Computed values

Compound & Space group & Method & Result \\
\hline
TlAcSe2 & No. 166 & r2SCAN+rVV10 & main component Vzz of the EFG tensor at Tl -3.19 ×10²¹ V/m²; ηQ(Tl) 0.00; main component Vzz of the EFG tensor at Ac 9.01 ×10²¹ V/m²; ηQ(Ac) 0.00; main component Vzz of the EFG tensor at Se 1.75 ×10²¹ V/m²; ηQ(Se) 0.00 \\
InGa14Sn & No. 38 & r²SCAN & main component Vzz of the EFG tensor at In 3.99 ×10²¹ V/m²; ηQ(In) 0.45; magnitude of e²qQ/h at the In site 74.4 MHz; In NQR frequency ν_NQR (highest line) 12.2 MHz; main component Vzz of the EFG tensor at Sn -4.46 ×10²¹ V/m²; ηQ(Sn) 0.50 \\
LuRh4B4 & No. 142 & r²SCAN & main component Vzz of the EFG tensor at B -0.54 ×10²¹ V/m²; ηQ(B) 0.40; magnitude of e²qQ/h at the B site 0.533 MHz; B NQR frequency ν_NQR (highest line) 0.274 MHz \\
Ba2CoRuO6 & No. 12 & r2SCAN+U & main component Vzz of the EFG tensor at Ru 3.55 ×10²¹ V/m²; ηQ(Ru) 0.50; magnitude of e²qQ/h at the Ru site 39.5 MHz; Ru NQR frequency ν_NQR (highest line) 11.3 MHz \\
Hf3Pd2PtAl3 & No. 174 & r²SCAN & main component Vzz of the EFG tensor at Al 1.07 ×10²¹ V/m²; ηQ(Al) 0.67; magnitude of e²qQ/h at the Al site 3.81 MHz; Al NQR frequency ν_NQR (highest line) 1.06 MHz \\
C16H18CuN4O12 & No. 2 & r2SCAN+rVV10 & main component Vzz of the EFG tensor at Cu -16.8 ×10²¹ V/m²; ηQ(Cu) 0.26; magnitude of e²qQ/h at the Cu site 89.5 MHz; Cu NQR frequency ν_NQR (highest line) 45.2 MHz \\
BaSrSiO4 & No. 11 & r²SCAN & main component Vzz of the EFG tensor at Ba -8.15 ×10²¹ V/m²; ηQ(Ba) 0.05; magnitude of e²qQ/h at the Ba site 46.5 MHz; Ba NQR frequency ν_NQR (highest line) 23.3 MHz; main component Vzz of the EFG tensor at Sr -7.05 ×10²¹ V/m²; ηQ(Sr) 0.44 \\
Ba3SmInS6 & R-3c & r2SCAN+rVV10 & main component Vzz of the EFG tensor at Ba 4.63 ×10²¹ V/m²; ηQ(Ba) 0.09; magnitude of e²qQ/h at the Ba site 26.4 MHz; Ba NQR frequency ν_NQR (highest line) 13.2 MHz; main component Vzz of the EFG tensor at In -1.62 ×10²¹ V/m²; ηQ(In) 0.00 \\
Fr2LiGdI6 & No. 225 & r2SCAN+rVV10 & main component Vzz of the EFG tensor at Fr 0.00 ×10²¹ V/m²; main component Vzz of the EFG tensor at Li 0.00 ×10²¹ V/m²; main component Vzz of the EFG tensor at Gd 0.00 ×10²¹ V/m²; main component Vzz of the EFG tensor at I 15.0 ×10²¹ V/m²; ηQ(I) 0.00; magnitude of e²qQ/h at the I site 249 MHz \\
C12H11Br2HgN9O & No. 2 & r2SCAN+rVV10 & main component Vzz of the EFG tensor at O -14.2 ×10²¹ V/m²; ηQ(O) 0.81; magnitude of e²qQ/h at the O site 8.80 MHz; O NQR frequency ν_NQR (highest line) 2.40 MHz \\
CrAu5 & No. 38 & r²SCAN & main component Vzz of the EFG tensor at Cr -1.32 ×10²¹ V/m²; ηQ(Cr) 0.91; magnitude of e²qQ/h at the Cr site 4.77 MHz; Cr NQR frequency ν_NQR (highest line) 2.70 MHz \\
Th2SbN2 & No. 139 & r²SCAN & main component Vzz of the EFG tensor at Th 24.3 ×10²¹ V/m²; ηQ(Th) 0.00; magnitude of e²qQ/h at the Th site 1828 MHz; Th NQR frequency ν_NQR (highest line) 548 MHz; main component Vzz of the EFG tensor at Sb -36.3 ×10²¹ V/m²; ηQ(Sb) 0.00 \\